Calculations on α-chromium phosphate with hybrid DFT (HSE06) yield a calculated energy band gap of 4.47 eV.
With hybrid DFT (HSE06), we obtain for NbK3TeS3 [P1, No. 1] a calculated energy band gap of 2.50 eV.
Calculations on ZrMg3Li2O6 [C2/m, No. 12] with hybrid DFT (HSE06) yield a calculated energy band gap of 6.34 eV.
Calculations on TaZr6GdO16 [P1, No. 1] with hybrid DFT (HSE06) yield a calculated energy band gap of 5.00 eV.
Calculations on Si5O2N2 [P21] with hybrid DFT (HSE06) yield a calculated energy band gap of 1.81 eV.
With hybrid DFT (HSE06), we obtain for barium orthotitanate [I4/mmm, No. 139] a calculated energy band gap of 3.29 eV.
With rev-vdW-DF2, we obtain for Cs2Rb2PdTe2Cl2 [Cmmm] a calculated energy band gap of 0.68 eV.
With r2SCAN+rVV10, we obtain for Na2C13(BH4) [P3, No. 143] a calculated energy band gap of 0.00 eV.
Calculations on Ta4Zr3Ca2C8 [P-3m1, No. 164] with DFT (r2SCAN) yield a calculated energy band gap of 0.00 eV.
Calculations on mercury(II) hydroxide fluoride [P2_12_12_1, No. 19] with hybrid DFT (HSE06) yield a calculated energy band gap of 2.71 eV.
Calculations on BiSr4LiTe3 [Pmmn, No. 59] with hybrid DFT (HSE06) yield a calculated energy band gap of 1.81 eV.
With DFT (r2SCAN), we obtain for Mo12Ge11Si13H [Pm, No. 6] (spin-unpolarized) a calculated energy band gap of 0.00 eV.
Calculations on Hf7BiO16 [P1, No. 1] with hybrid DFT (HSE06) yield a calculated energy band gap of 1.38 eV.
Calculations on Ni2KP4 [I4/mmm, No. 139] with DFT-PBEsol yield a calculated energy band gap of 0.00 eV.
With hybrid DFT (HSE06), we obtain for Ta2O3(OH)4·5H2O [C2, No. 5] a calculated energy band gap of 5.46 eV.
With hybrid DFT (HSE06), we obtain for ordered K0.5Na1.5BaO2 [P2_1/m, No. 11] a calculated energy band gap of 4.03 eV.
With r2SCANh, we obtain for BeRb2H4 [Pnma, No. 62] a calculated energy band gap of 5.82 eV.
Calculations on ordered Mg0.6Hg0.4BeF4 [I4_1/a, No. 88] with hybrid DFT (HSE06) yield a calculated energy band gap of 5.98 eV.
With hybrid DFT (HSE06), we obtain for HfZrSe2S2 [P3m1] a calculated energy band gap of 1.32 eV.
Calculations on gallium oxyhydroxide [P6_3mc, No. 186] with r2SCAN+rVV10 yield a calculated energy band gap of 4.20 eV. Measurements on GaO(OH) (α, Pnma) find an optical gap of 5.27 eV (direct allowed transition, sol-gel dip-coated film on quartz, UV-VIS absorption).
With DFT (r2SCAN), we obtain for KBaScSiO5 [P63/mmc] a calculated energy band gap of 2.93 eV.
With hybrid DFT (HSE06), we obtain for BiGeTe3 [P-31m] a calculated energy band gap of 0.75 eV.
Calculations on Cs3Ga2AsSe3 [Pnma] with hybrid DFT (HSE06) yield a calculated energy band gap of 2.30 eV.
Calculations on Nb4Na13O17 [P-1, No. 2] with hybrid DFT (HSE06) yield a calculated energy band gap of 2.90 eV.